Simulation summary

Calculations on the Y_{Al}-Ti_{Al} associate in aluminum nitride (AlN) (charge -1, spin 1, about Cs symmetry, nucleus: N with 2 Al at 1.81 Å, 1 Y at 2.12 Å and 1 Ti at 2.18 Å, 2.18 Å from the atom with the most spin) with PBEsol on HSE06 geometries yield a ¹⁴N Fermi contact hyperfine constant of -2.86 MHz, a nitrogen-14 anisotropic hyperfine parameter (A∥ − a)/2 of -0.55 MHz, a ¹⁴N NQCC of -1.24 MHz and a spin density integrated over the atom's Voronoi cell of 0.068 electrons.